[LAK on r²SCAN geometries] amorphous InGaZnO₄ with a low mass density of 5.24 g cm⁻³, In atom (neighbours O at 2.07, 2.09, 2.20, 2.22 and 2.32 Å; nearest metal Zn at 2.82 Å; 5.71 Å from the defect) at an O vacancy holding one H (charge 0; as H on metal; the missing O was bonded to 1 In, 1 Ga and 1 Zn; nearest metals Zn at 2.1 Å, Ga at 2.2 Å, In at 2.3 Å, Zn at 2.8 Å and In at 3.0 Å) (remark: not checked against measurements; a learned potential made the glass; the isotropic part lacks core polarization; this form is never the stable one in HSE06): isotropic hyperfine constant A_iso of ¹¹⁵In = 43.5 MHz, ¹¹⁵In HFCC (smallest-magnitude principal component) = 43.0 MHz, intermediate-magnitude principal value of the ¹¹⁵In hyperfine tensor = 43.2 MHz, ¹¹⁵In HFCC (largest-magnitude principal component) = 44.2 MHz